Q: What does harmonic transition-state theory on rev-vdW-DF2 give for the reaction SiH2I2* → SiH2I* + I* on Si-terminated C54-TiSi2(111) (remark: this method missed its lab check on barriers; it probably has a faster way to split)?
A: The lg(k_rev/s⁻¹) at 300 °C, site-normalised, unit coverages is 1.0 and the log10 of the fraction of gas-phase collisions with the surface that lead to reaction at 300 °C is -2.9.

Q: What does harmonic transition-state theory on r²SCAN+rVV10//rev-vdW-DF2 give for the surface reaction Co(PF₂)(PF₃)₂_ads → Co(PF₃)₂_ads + PF₂_ads at the Al/Co-terminated (110) surface of CoAl (remark: the same calculation in rev-vdW-DF2 missed its lab check on barriers; the energy of spin polarization is rev-vdW-DF2's; no saddle, as the path falls straight to the products; the slab's lower magnetic state isn't used)?
A: The lg(k_rev/s⁻¹) at 300 °C, site-normalised, unit coverages is 7.9.

Task: estimate the harmonic transition-state theory on rev-vdW-DF2 result for the elementary step N₂* → 2N* on Ru(0001) in the presence of 9.8 NH* per nm² (slab cell with a surface area of 1.02 nm²) (remark: this method missed its lab check on clean surfaces' barriers; the barrier may be too high, as the path starts above the reactants' lowest state; the layer rearranges into a higher form than its reference, and a lower one may exist).
Answer: lg(k_rev/s⁻¹) at 300 °C, site-normalised, unit coverages -4.6 and log10 of the reactive sticking coefficient at 300 °C, neglecting site blocking by the layer -21.2

Task: estimate the harmonic transition-state theory on rev-vdW-DF2 result for the reaction MoOCl3* → MoOCl2* + Cl* on Mo(111) (remark: this method missed its lab check on barriers; it probably has a faster way to split; no saddle, as the path falls straight to the products; a reactant or product has no intact minimum; further bonds break past the saddle).
Answer: lg(k_rev/s⁻¹) at 300 °C, site-normalised, unit coverages 4.0

Task: estimate the harmonic transition-state theory on RPBE//rev-vdW-DF2 result for the reaction Si2Cl6* → 2 SiCl3* on Si-terminated hexagonal MoSi2(10-11) (remark: a lower path, on which other bonds change too, may exist; only an estimate, as no saddle converged).
Answer: lg(k_rev/s⁻¹) at 300 °C, site-normalised, unit coverages -4.7 and log10 of the fraction of gas-phase collisions with the surface that lead to reaction at 300 °C -22.7

Q: What does harmonic transition-state theory on rev-vdW-DF2 give for SiH₃OC(CH₃)(CHC(CH₃)(O))* → acac* + SiH₃* on the Si-terminated PtSi(011) surface (b < a < c) (acac: acetylacetonate) (remark: this method missed its lab check on barriers; the saddle is mainly another motion than the bond's breaking)?
A: The lg(k_rev/s⁻¹) at 300 °C, site-normalised, unit coverages is -0.2 and the log10 of the fraction of gas-phase collisions with the surface that lead to reaction at 300 °C is 0.0.

Task: estimate the harmonic transition-state theory on optB88-vdW//rev-vdW-DF2 result for the Cl-transfer step from adsorbed SiH₂Cl to the Rh(211) surface, SiH₂Cl* → SiH₂* + Cl* (remark: the same calculation in rev-vdW-DF2 missed its lab check on barriers).
Answer: lg(k_rev/s⁻¹) at 300 °C, site-normalised, unit coverages 6.4

Q: What does harmonic transition-state theory on RPBE//rev-vdW-DF2 give for MoO₂(NH₃)Cl* dissociation to MoO₂Cl* + NH₃* on β-Mo₂N(001) (Mo/N termination) (remark: the program warned about an electronic state; DFT didn't follow the whole path)?
A: The lg(k_rev/s⁻¹) at 300 °C, site-normalised, unit coverages is 9.8.

Task: estimate the harmonic transition-state theory on RPBE//rev-vdW-DF2 result for dissociation of adsorbed WOF into WF* and O* on Si-terminated t-WSi₂(112) (tetragonal) (remark: the surface itself rearranges).
Answer: lg(k_rev/s⁻¹) at 300 °C, site-normalised, unit coverages 4.3

Task: estimate the harmonic transition-state theory on optB88-vdW//rev-vdW-DF2 result for the step Al(CH₃)(ad) + H(ad) → Al(ad) + CH₄(ad) on the Al termination of RuAl(100) (remark: the same calculation in rev-vdW-DF2 missed its lab check on barriers).
Answer: lg(k_rev/s⁻¹) at 300 °C, site-normalised, unit coverages -3.3

Task: estimate the harmonic transition-state theory on optB88-vdW//rev-vdW-DF2 result for the elementary step Ni(CH₃C(O)CHC(CH₂)O)(acac)_ad → Ni(acac)_ad + CH₃C(O)CHC(CH₂)O_ad on the Ni/Si-terminated (111) face of NiSi (acac: acetylacetonate) (remark: the same calculation in rev-vdW-DF2 missed its lab check on barriers; the surface itself rearranges; close to its periodic image, so may depend on the cell's size; the barrier may be too low, as DFT didn't follow the whole path).
Answer: lg(k_rev/s⁻¹) at 300 °C, site-normalised, unit coverages 0.0

Task: estimate the harmonic transition-state theory on RPBE//rev-vdW-DF2 result for the ligand detachment step on CoSi₂(111) with Si termination (Co(CH₃N(CH₃)CH₂CHN(CH₃)CH₃)Cl₂* → CoCl₂* + CH₃N(CH₃)CH₂CHN(CH₃)CH₃*) (remark: the barrier may be far too high, as the path may not begin at the reactant's lowest pose; no saddle was found on the path).
Answer: lg(k_rev/s⁻¹) at 300 °C, site-normalised, unit coverages 5.8